Calculated properties

We ran r²SCAN+U on NASICON-type MnTi4(PO4)6 (at 300 K) and found that its grain-interior phonon thermal conductivity parallel to a at 100 nm grain size is 1.8 W/(m·K), its κL along b in a single 100 nm grain is 1.8 W/(m·K) and its intragrain lattice thermal conductivity along c for a grain size of 100 nm is 1.4 W/(m·K).
When RbLuSe2 (R-3m) (at 300 K) is calculated with r²SCAN+rVV10, the grain-interior phonon thermal conductivity parallel to a at 100 nm grain size is 3.1 W/(m·K), the κL along b in a single 100 nm grain is 3.1 W/(m·K) and the intragrain lattice thermal conductivity along c for a grain size of 100 nm is 1.6 W/(m·K).
We ran r2SCAN on SrCuScS3 (strontium copper scandium sulfide) (Cmcm, orthorhombic) (at 300 K) and found that its grain-interior phonon thermal conductivity parallel to a at 100 nm grain size is 3.2 W/(m·K), its κL along b in a single 100 nm grain is 1.3 W/(m·K) and its intragrain lattice thermal conductivity along c for a grain size of 100 nm is 1.8 W/(m·K).
We ran r²SCAN+rVV10 on LaBi3S6 (lanthanum bismuth sulfide) (P2_1/m, monoclinic) (at 600 K) and found that its grain-interior phonon thermal conductivity parallel to a at 100 nm grain size is 0.59 W/(m·K), its κL along b in a single 100 nm grain is 1.2 W/(m·K) and its intragrain lattice thermal conductivity along c for a grain size of 100 nm is 0.51 W/(m·K).
When Ra3TiS5 (radium titanium sulfide) (I4/mcm, tetragonal) (at 300 K) is calculated with r²SCAN+rVV10, the grain-interior phonon thermal conductivity parallel to a at 100 nm grain size is 0.75 W/(m·K), the κL along b in a single 100 nm grain is 0.75 W/(m·K) and the intragrain lattice thermal conductivity along c for a grain size of 100 nm is 0.73 W/(m·K).
We ran r2SCAN on Ca5VN5 (calcium vanadium nitride) (Pbcm, orthorhombic) (at 300 K) and found that its grain-interior phonon thermal conductivity parallel to a at 100 nm grain size is 3.1 W/(m·K), its κL along b in a single 100 nm grain is 2.8 W/(m·K) and its intragrain lattice thermal conductivity along c for a grain size of 100 nm is 3.7 W/(m·K).
When ZnPdTeO6 (P-31c, trigonal) (at 300 K) is calculated with r2SCAN, the grain-interior phonon thermal conductivity parallel to a at 100 nm grain size is 7.0 W/(m·K), the κL along b in a single 100 nm grain is 7.0 W/(m·K) and the intragrain lattice thermal conductivity along c for a grain size of 100 nm is 3.8 W/(m·K).
When double perovskite Ca2InNbO6 (at 300 K) is calculated with r2SCAN, the grain-interior phonon thermal conductivity parallel to a at 100 nm grain size is 3.3 W/(m·K), the κL along b in a single 100 nm grain is 3.2 W/(m·K) and the intragrain lattice thermal conductivity along c for a grain size of 100 nm is 3.5 W/(m·K).